DFT results

[r2SCAN shifted to the HSE06 gap] Cs7Au5O2 (Immm): calculated blueshift of the absorption onset from the bandgap = 0.69 eV, direct optical absorption onset E_onset at 10 μm⁻¹ = 3.72 eV, direct absorption coefficient at 589 nm = 0.21 per μm, theoretical maximum power conversion efficiency of a 0.5 μm thick solar cell from direct absorption = 10.9 %
[DFT (r2SCAN)] CaScAu2Ga2 (P-3m1) (remark: metallic, and in good metals electrons carry most of the heat): B/G = 1.78, compressional wave velocity = 4.01 km s⁻¹, transverse elastic wave velocity v_t = 2.28 km s⁻¹, mean sound speed = 2.53 km s⁻¹, θ_D = 277 K, minimum phonon thermal conductivity = 0.64 W/(m·K)